Simulation summary

We ran DFT-PBEsol on Mo2B3 (Imm2) and found that its cell volume per atom is 9.5 Å^3/atom.

When tetragonal MoV (P4/nmm) (periodic 2/2 multilayer) is calculated with DFT (r2SCAN), the formation enthalpy is -0.11 eV/atom.

We ran DFT (r2SCAN) on orthorhombic RbCsIBr (Imm2) and found that its static εr is 5.2.

When tetragonal Ca2SiTe4 (I-42m) is calculated with DFT (LDA) (remark: without LO-TO splitting), the top zone-centre optical mode is 360 cm⁻¹.

We ran DFT-PBEsol on orthorhombic NiCoRuW (Pmmm) (biaxial ε∥ = +2%, (001) plane) and found that its DOS within ~0.2 eV of EF is 0.768 states/eV per atom, its avg. Fermi velocity vF is 2.679 10⁵ m/s, its electron spin polarization in an energy window around EF is -29.49 %, its largest single-site spin moment (m_max) is 0.535 μ_B, its strain energy is 14.74 meV atom⁻¹ and its average in-plane stress (tensile positive) is 8.908 GPa.

When tetragonal Ga2InGe (P4/mmm) is calculated with DFT-PBEsol, the lowest optical phonon frequency at Γ (imaginary shown as negative) is 12.19 cm⁻¹.

We ran hybrid DFT (HSE06) on Tl2CdZnF6 (Fm-3m) (on the lattice of Cs2CdZnF6) and found that its calculated minimum vertical band gap is 5.267 eV.

When rhombohedral Pb2Cd3MgO8 (R-3m) is calculated with PET-OMat-S+D3(BJ) (machine-learned potential), the B0 is 119 GPa.

When rhombohedral BiMgCaCl (R-3m) is calculated with rVV10, the B0 is 38 GPa.

We ran DFT (r2SCAN) on monoclinic silver tantalate (C2/m) (biaxial ε∥ = +0.8%, (010) plane) and found that its lowest optical phonon frequency at Γ (imaginary shown as negative) is 35.42 cm⁻¹, its direction-averaged optical dielectric constant is 4.678 and its n_avg (long-wavelength limit, mean over directions) is 2.163.

We ran MS0 on tetragonal Zn2PtBaSi (I4mm) (in the BaPtZn2Ge lattice) and found that its DOS within ~0.2 eV of EF is 0.390 states/eV per atom.

When tetragonal Zn2SSe (I-42d) (biaxial ε∥ = +0.5%, (110) plane) is calculated with DFT-PBEsol, the cell volume per atom is 20.8 Å^3/atom.

When Cs2Pt3Te4 (Fmmm) is calculated with SCAN (remark: doubtful: it includes the strain energy of another functional's geometry), the formation enthalpy is -0.78 eV/atom.

When trigonal PbIrRuO6 (P312) (at p = 8 GPa) is calculated with DFT (LDA) (remark: doubtful), the cell volume per atom is 11.7 Å^3/atom.

We ran DFT-PBEsol on tetragonal Na4Br3I (I-42m) and found that its formation enthalpy is -1.52 eV/atom.

We ran DFT-PBEsol on tetragonal ScAsTe (P4/nmm) and found that its cell volume per atom is 21.4 Å^3/atom.